Computed values

Formula; Space group; Functional; Crystallographic density D_x [g/cm³]; Formation energy with respect to competing phases [meV atom⁻¹]; Atomisation energy per atom [eV atom⁻¹]
B2CO; P-4m2; DFT (r2SCAN); 3.21; 182; 6.65